Calculated properties

formula	space group	method	remark	result
Cl$_6$MnSn	P312, #149	r²SCAN	not the ground state	mean atomic volume 23.5 Å^3/atom
BaIO$_6$Tl	P312, #149	PBEsol+D3(BJ)	doubtful: it includes the strain energy of another functional's geometry	formation energy per atom -1.14 eV per atom